First-principles data

A periodically ordered alloy containing 1 Mg_Ge per 16 Ge lattice sites in germanium (Ge) (space group No. 227) (F4̄3m Ge₁₅Mg cell, zero net charge, (111)[112̄] shear deformation with all other strains free to relax) was studied in HSE06 on r²SCAN geometries (remark: not checked against measurements; a rough estimate, from a coarse k-mesh; earlier instabilities weren't tested), where its ideal shear strength (estimated at the r2SCAN peak strain) equals 5.06 GPa.
An ordered alloy with Ga on 1 of 2 Al sites in AlN (space group P63mc) (wurtzite structure, neutral AlGaN2 cell of symmetry P3m1, Ga fills whole (0001) planes, in shear on (10-10) along [-12-10], other stresses relaxed) was studied in RPBE (remark: not checked against measurements; earlier instabilities weren't tested), where its theoretical shear strength at the first true-stress peak equals 18.7 GPa, its engineering shear strain γ at the ideal shear strength equals 26.3 % and its ideal shear strength change (τ_alloy − τ_host)/τ_host equals 4.0 %.
Within DFT (PBEsol), a periodically ordered alloy containing 1 Se_Si per 16 Si lattice sites in silicon (Si) (space group No. 227) (F4̄3m Si₁₅Se cell, zero net charge, (111)[112̄] shear deformation with all other strains free to relax) (remark: not checked against measurements; earlier instabilities weren't tested) is found to have a theoretical shear strength at the first true-stress peak of 5.06 GPa, an engineering shear strain γ at the ideal shear strength of 31.5 % and an ideal shear strength change (τ_alloy − τ_host)/τ_host of -24.5 %.
cubic indium(III) phosphide (InP) (space group No. 216) ((111)[112̄] shear superimposed on a constant hydrostatic tensile stress of 2 GPa, other stress components relaxed, stress and strain relative to the hydrostatic state) was studied in DFT (r2SCAN) (remark: not checked against measurements; another distortion may set in much earlier), where its theoretical shear strength at the first true-stress peak equals 5.17 GPa and its engineering shear strain γ at the ideal shear strength equals 42 %.